Computed values

Q: What does TASK give for SnMgCs<sub>2</sub>Te<sub>4</sub> (I-42m, No. 121)?
A: The harmonic mean of the directional hole effective masses is 0.731 m_e.

Task: estimate the TASK result for SnCdAg<sub>2</sub>S<sub>3</sub>Se (Cm, No. 8).
Answer: harmonic mean of the directional hole effective masses 0.462 m_e and median of the optical transition energies 6.246 eV

Task: estimate the PBEsol result for ZnCd<sub>5</sub>S<sub>4</sub>TeSe (Pm, No. 6).
Answer: harmonic mean of the directional hole effective masses 0.233 m_e and mixing energy relative to Cd<sub>5</sub>ZnS<sub>4</sub>Se<sub>2</sub> and Cd<sub>5</sub>ZnS<sub>4</sub>Te<sub>2</sub> in the Pmm2 structure 0.665 meV atom⁻¹

Q: What does GLLB-SC give for an ultrathin sheet of PtHfS<sub>3</sub>Se (Pm, No. 6) (thickness 1 layer)?
A: The harmonic mean of the directional hole effective masses is 0.652 m_e.